Calculated properties

Within HSE06 on r2SCAN geometries, an O atom (bonded to 1 In and 2 Zn; 2.87 Å from the defect) at an O vacancy (charge +2; the missing O was bonded to 1 In, 1 Ga and 1 Zn; nearest metals Zn at 2.1 Å, In at 2.5 Å, Ga at 3.0 Å, Ga at 3.1 Å and Ga at 3.5 Å) in melt-quenched amorphous InGaZnO$_{4}$ (quench rate 270 K/ps) (remark: such values missed their lab check; a learned potential made the glass) is found to have a quadrupole coupling C_Q of ¹⁷O of -2.73 MHz.